Simulation summary

1. bilayer of GaSe-type GaInSe2 (Se-Ga-In-Se from the bottom) on GaSe-type GaInSe2 (Se-In-Ga-Se from the bottom) sliding from AbbA BccB to AbbA CaaC stacking, sites lettered from the bottom, anions in capitals: r²SCAN+rVV10 (remark: not checked against measurements) lattice constant set equal to that of the freestanding monolayer 3.873 Å, magnitude of the electrostatic potential step across a lone GaSe-type GaInSe2 layer on this lattice 0.255 V, change in the potential step ΔV = V(vacuum above) − V(vacuum below) 32.0 mV, switchable out-of-plane polarization P_2D (half the absolute change in dipole per area) 0.142 pC/m, binding energy per area between adjacent layers 14.71 meV/Å^2, energy barrier for interlayer sliding 17.23 meV per unit cell
2. aqueous [Bi(C10H12N2O8)(H2O)2]⁻, dodecahedral, singlet, ligand bound by 2 amine N and 4 carboxyl O; ligand, in any protonation state: ethylenediaminetetraacetate: ωB97M-V/SMD//B3LYP-D4 with no outer waters partial charge on Bi from IAO population analysis 1.66 e, intrinsic atomic orbital charge on the ethylenediaminetetraacetate ligand -2.80 e, mean IAO partial charge on the H₂O ligands 0.07 e, intrinsic atomic orbital (IAO) charge of the most positive hydrogen 0.419 e
3. amorphous In-Ga oxide (In:Ga = 2:1), O atom (bonded to 3 In and 1 Ga at 1.89 to 2.40 Å), defect-free, quenched sample 8: LAK on r²SCAN geometries (remark: such values missed their lab check; a learned potential made the glass) C_Q(¹⁷O) 1.39 MHz
4. inward diffusion of F at the Co/Si-terminated CoSi2(110) surface, the most weakly bound atom of an adsorbed layer of 9.9 F atoms/nm² (8 per cell), with the others left on the surface, from its most stable site on the surface to that up to 2.15 Å deep: rev-vdW-DF2 + harmonic transition-state theory (remark: not checked against measurements; the shallow and deep sites lie at nearly one depth; the layer reconstructs the surface, and other reconstructions may be lower; metastable, as a structure with a displaced host atom lies lower; the saddle leads to a state with another adatom moved) log₁₀[k(200 °C)/s⁻¹] -22.4, log₁₀[k(300 °C)/s⁻¹] -16.4, log₁₀[k(400 °C)/s⁻¹] -12.1
5. mixed NH<sub>2</sub>/NH<sub>3</sub>-terminated GaN(0001), 3:1 NH<sub>2</sub>:NH<sub>3</sub> over the top Ga atoms, recoil ejection of NH3 from the surface, kick along the outward normal to the group NH3 as a whole, which has 1 N-Ga bond to the surface and whose N lies 0.55 Å below the highest atom, 1.05 nm² cell at 0 K: r²SCAN molecular dynamics (remark: not checked against measurements) outward E<sub>kin</sub> of NH<sub>3</sub> after escape (estimate for 2.736 eV recoil) 0.34 eV, outward E<sub>kin</sub> of NH<sub>3</sub> after escape (estimate for 3.593 eV recoil) 1.10 eV
6. amorphous mixed oxide of indium, gallium and zinc in the atomic proportions 1:4:1, O atom (bonded to 1 In and 2 Ga; 3.21 Å from the defect) at interstitial H (charge -1; as a hydroxyl; nearest metals Ga at 2.4 Å, Zn at 2.5 Å, Ga at 2.8 Å, In at 2.8 Å and Zn at 3.0 Å): DFT (r2SCAN) (remark: such values missed their lab check; a learned potential made the glass; metals trap two of the electrons, and in HSE06 such forms are almost never as stable as charge +1) C_Q(¹⁷O) 5.16 MHz, asymmetry parameter of the nuclear quadrupole interaction 0.48
7. the aqueous cleavage of the Si-O bond of Si(OH)3-OH by OH⁻, no further explicit waters, etchant at 1 mol/L, associative path: ωB97M-V/C-PCM//B3LYP-D4 (remark: this method missed its lab check; with so few waters the separated reactants lie too high, so the etchant seems too reactive) free energy of the pre-reaction complex with respect to the isolated reactants at 25 °C -70.6 kJ/mol, Gibbs free energy of the first transition state (Si-O bond formation) relative to the separated reactants at 25 °C -19.3 kJ/mol, ΔG(INT) vs. separated reactants (adduct, 25 °C) -56.9 kJ/mol, G<sub>rel</sub>(TS2) at 25 °C (Si–O bond rupture, isolated reactants = 0) -20.3 kJ/mol, Gibbs free energy of the product complex relative to the separated reactants at 25 °C -71.5 kJ/mol
8. gaseous SnMe3(CH2SiMe3), name: trimethyl(trimethylsilylmethyl)tin: G0W0@ωB97X-D3(BJ)//ωB97X-D3(BJ) (remark: not checked against measurements) vertical ionization energy from occupied level 14 (counted from the HOMO, degenerate levels as one) 22.9 eV
9. clean Si<sub>0.5</sub>Ge<sub>0.5</sub>(100)-p(2×2) with buckled dimers, N atom (bonded to 2 H and N) of intact adsorbed N2H4, coverage 0.82 per nm²: r²SCAN on r²SCAN+rVV10 geometries (remark: one random arrangement of the alloy; less sure, as electrons probably drifted into a level that the hole pulls down) q<sub>Bader</sub>(N) with the core hole (hole charge included) -0.93 e, Bader electron gain ΔN of the adsorbate in response to core ionization (overestimates the transferred charge) 0.35
10. amorphous ternary oxide containing indium and zinc in a mole ratio of 5 to 1, O atom (bonded to 2 In and 2 Zn at 1.97 to 2.28 Å), defect-free, quenched sample 4: r²SCAN with semicore states (remark: such values missed their lab check; a learned potential made the glass; the sign means little, as η is near 1) C_Q(¹⁷O) -3.08 MHz
11. vacuum-separated ZrO<sub>2</sub> (101) slab containing 6 cation planes and constructed from the tetragonal structure (space group P42/nmc), indexed on a 3.6 × 3.6 × 5.2 Å cell, bare, doped with 1 Ba for Zr and 1 O vacancy per 45 Å² cell, dopants in the second cation layer: PBEsol on r²SCAN+rVV10 geometries (remark: not checked against measurements) E<sub>sol</sub> per Ba (rocksalt BaO → monoclinic ZrO<sub>2</sub>) -0.013 eV per Ba, ΔE<sub>vac</sub>(doped) − ΔE<sub>vac</sub>(undoped) with ΔE<sub>vac</sub> taken as dopant-side face minus far face -0.51 eV
12. initially clean Ru(0001) with 7.9 Cl atoms added per nm², recoil ejection of RuCl from the surface, kick along the outward normal to the group fragment of 1 Ru and 1 Cl as a whole with ligands that it shared with its neighbours, which has 9 Ru-Ru, 2 Ru-Cl and 2 Cl-Ru bonds to the surface and whose Ru lies 2.09 Å below the highest atom, 0.76 nm² cell at 0 K, one trajectory after a recoil of 10.08 eV: r²SCAN molecular dynamics largest displacement in the slab (as the fragment of 1 Ru and 1 Cl comes clear) 1.83 Å
13. diffusion of the interstitial C in bulk fluorite NiSi2: DFT-PBEsol (remark: not checked against measurements) migration activation energy 0.50 eV
14. polar orthorhombic (Pca21) ZrO2 with uncompensated vacancies on 3.12% of the O sites, (111) film at -2% biaxial strain, Zr32O62 cell, uniform polarization reversal with the polar and spacer layers swapping roles: HSE06 on r²SCAN+rVV10 geometries calculated band-gap energy (at the transition state) 2.1 eV
15. a-SiO<sub>2</sub> (4.1 OH/nm²), reaction O-H* + Si2Cl6 → O-SiCl3* + SiHCl3 (first ligand exchange; SiCl3 = trichlorosilyl), 1.45 nm² cell: transition-state theory on r²SCAN+rVV10 (remark: this method missed its lab check on barriers; a lower path may exist; one patch of a glass that a learned potential made) base-10 logarithm of the forward reaction rate (s⁻¹ per vacant site) for the gaseous reactant at 1 Torr and 100 °C -12.7, base-10 logarithm of the forward reaction rate (s⁻¹ per vacant site) for the gaseous reactant at 1 Torr and 200 °C -10.1, base-10 logarithm of the forward reaction rate (s⁻¹ per vacant site) for the gaseous reactant at 1 Torr and 300 °C -8.4, base-10 logarithm of the forward reaction rate (s⁻¹ per vacant site) for the gaseous reactant at 1 Torr and 400 °C -7.1, decadic logarithm of the unimolecular rate constant (s⁻¹) for reaction of the adsorbed complex at 100 °C -9.4, decadic logarithm of the unimolecular rate constant (s⁻¹) for reaction of the adsorbed complex at 200 °C -5.0
16. SiHCl<sub>2</sub> adsorbed on Si-terminated PtSi(011) (b < a < c) precovered with 6.3 Cl nm⁻², 1.58 nm² cell: rev-vdW-DF2 shortest Si–Pt bond length between adsorbate and surface 2.41 Å, intramolecular Cl–Si bond length of the adsorbed species 2.08 Å, intramolecular Si–H bond length of the adsorbed species 1.48 Å
17. hexagonal lanthanum oxide, Ge<sub>La</sub>-F<sub>O</sub> pair, charge +1, spin 1/2, on the O site with 6 La at a mean 2.73 Å, about Cs symmetry, nucleus: O with 1 Ge at 1.93 Å and 3 La at 2.50 to 2.58 Å, 1.93 Å from the atom with the most spin, mean of 2 alike: hybrid DFT (HSE06) (remark: this charge is never the stable one) isotropic hyperfine parameter a for ¹⁷O -105 MHz, anisotropic ¹⁷O hyperfine coupling constant b (A∥ = a + 2b) -20.4 MHz, e²qQ/h for ¹⁷O -4.61 MHz, nuclear quadrupole coupling asymmetry η 0.07, Voronoi spin population of the atom 0.141 electrons, atomic s spin population ρ<sub>s</sub> (PAW sphere) 0.012 electrons
18. NH<sub>2</sub>- and NH-terminated a-Si<sub>3</sub>N<sub>4</sub> (rearranged structure), one impact of a neutral 5 eV O atom, incident along the normal, on a line that passes 1.12 Å from N 4.2 Å below the top and 0.41 Å from Si 5.2 Å below the top, slab at 0 K: RPBE on r²SCAN geometries (remark: not checked against measurements; one trajectory, not a mean; a learned potential made the glass) ΔE<sub>final</sub> of the relaxed O-holding slab and everything that left it, at rest, relative to the untouched slab plus free O -1.05 eV
19. the second transition state in the aqueous cleavage of the Si-Si bond of Si(OH)3-SiH2PH2 (a cluster model of phosphorus-doped silicon) by F⁻, 3 further explicit waters, etchant at 1 mol/L, associative path; at this point: Si-Si breaks and H transfer: ωB97M-V/SMD//B3LYP-D4 Si-Si Wiberg bond order (bond to the leaving group) 0.16, IAO net charge q(Si) of the central atom 1.94 e, IAO partial charge of the leaving silicon atom -0.22 e
20. dissociation of adsorbed Ir(CH<sub>2</sub>CHCH<sub>2</sub>)<sub>3</sub> into adsorbed Ir(CH<sub>2</sub>CHCH<sub>2</sub>)<sub>2</sub>(CH<sub>2</sub>CCH<sub>2</sub>) and H on H-precovered Ir(211) (5.5 H atoms per nm²), 1.82 nm² cell: harmonic transition-state theory on rev-vdW-DF2 (remark: this method missed its lab check on clean surfaces' barriers; may be too fast, as any rise to the separated fragments isn't counted) log₁₀ of the forward rate constant k<sub>f</sub> (s⁻¹) at 200 °C 6.2, log₁₀ of the forward rate constant k<sub>f</sub> (s⁻¹) at 300 °C 7.3, log₁₀ of the forward rate constant k<sub>f</sub> (s⁻¹) at 400 °C 8.1
21. magnesium oxide in Fm-3m, Ti<sub>Mg</sub>-N<sub>O</sub> pair, charge +2, spin 1/2, about C2v symmetry, nucleus: N with 1 Ti at 2.00 Å and 5 Mg at 2.18 to 2.25 Å, part of the defect and with the most spin: r²SCAN on HSE06 geometries ¹⁴N NQCC 5.83 MHz, Voronoi spin population of the atom 0.711 electrons
22. beta-silicon carbide, Zn<sub>Si</sub>, net spin 3 μB at charge +1 and 2 μB at charge 0: hybrid DFT (HSE06) (remark: the carrier changes its orbital on the way; from an extrapolated curve; such barriers missed their lab check, and real ones can be far lower) classical electron capture barrier at charge +1 from the configuration coordinate diagram 1.74 eV, ΔE<sub>b</sub> for hole capture, q = 0 (classical, from potential energy curves along the configuration coordinate) 0.00 eV
23. CrF3(01-12) at its fivefold site, top Cr atom (originally bonded to 5 F), 1.27 nm² cell: r²SCAN+rVV10 Bader partial charge on the chromium atom 2.08 e, shortest chromium–surface bond length 1.84 Å
24. YCl<sub>3</sub>(thf) → YCl<sub>2</sub>(thf) + Cl in the gas phase, thf: tetrahydrofuran: B2GP-PLYP-D3(BJ)//ωB97X-D3(BJ) (remark: not checked against measurements) BDE(0 K) 5.70 eV